Simulation summary

When Li4RuIrO6 (C2) (+1.6% biaxial strain in the (010) plane) is calculated with PBE, the a is 5.196 angstrom, the lattice parameter b is 8.758 angstrom, the length of lattice vector c is 5.263 angstrom, the D_calc is 6.125 g/cm^3, the mean nearest-neighbour distance is 2.056 angstrom and the distance from oxygen to the closest atom in its first coordination shell is 2.017 angstrom.

When BaSrRu2O6 (No. 38) (-1.2% equibiaxial strain in (001)) is calculated with PBEsol, the a is 7.360 angstrom, the lattice parameter b is 3.201 angstrom, the length of lattice vector c is 10.41 angstrom, the D_calc is 7.084 g/cm^3, the mean nearest-neighbour distance is 2.098 angstrom and the distance from strontium to the closest atom in its first coordination shell is 2.527 angstrom.

We ran PBEsol on ordered RuGe0.25Si0.75 (No. 146) (+1% equibiaxial strain in (0001)) and found that its a is 6.723 angstrom, its length of lattice vector c is 8.198 angstrom, its D_calc is 8.710 g/cm^3, its mean nearest-neighbour distance is 2.402 angstrom, its distance from silicon to the closest atom in its first coordination shell is 2.399 angstrom and its distance from Si to its farthest first-shell neighbor is 2.972 angstrom.

When Mn4N (No. 221) (-2.4% equibiaxial strain in (111)) is calculated with PBEsol, the a is 3.650 angstrom, the D_calc is 7.993 g/cm^3, the mean nearest-neighbour distance is 1.969 angstrom, the distance from manganese to the closest atom in its first coordination shell is 1.825 angstrom, the distance from Mn to its farthest first-shell neighbor is 2.618 angstrom and the relative change in the (111) interplanar spacing is 1.869 %. When unstrained Mn4N (Pm-3m) is measured, the density is 6.789 g/cm³ (X-ray density). When unstrained Mn4N (perovskite, Pm-3m) is measured, a = 3.871 Å (293 K).

We ran PBEsol on TiV2RuO6 (No. 146) (-0.5% equibiaxial strain in (0001)) and found that its a is 4.857 angstrom, its length of lattice vector c is 14.50 angstrom, its D_calc is 5.830 g/cm^3, its mean nearest-neighbour distance is 1.952 angstrom, its distance from titanium to the closest atom in its first coordination shell is 1.927 angstrom and its distance from Ti to its farthest first-shell neighbor is 2.058 angstrom.

We ran PBE on MoSi3C4 (No. 8) (under uniaxial strain of -3% in the [001] direction) and found that its a is 20.90 angstrom, its lattice parameter b is 3.179 angstrom, its length of lattice vector c is 5.359 angstrom, its D_calc is 4.295 g/cm^3, its mean nearest-neighbour distance is 1.900 angstrom and its distance from carbon to the closest atom in its first coordination shell is 1.855 angstrom.

We ran PBE on Hf2Ta3WC6 (Cm) and found that its a is 13.89 angstrom, its lattice parameter b is 3.192 angstrom, its length of lattice vector c is 6.376 angstrom, its D_calc is 13.95 g/cm^3, its mean nearest-neighbour distance is 2.231 angstrom and its conventional unit-cell parameter β is 103.3 °.

We ran PBEsol on LiTiWO5 (Amm2) and found that its a is 10.10 angstrom, its lattice parameter b is 3.783 angstrom, its length of lattice vector c is 9.709 angstrom, its D_calc is 5.705 g/cm^3, its mean nearest-neighbour distance is 1.876 angstrom and its distance from oxygen to the closest atom in its first coordination shell is 1.801 angstrom.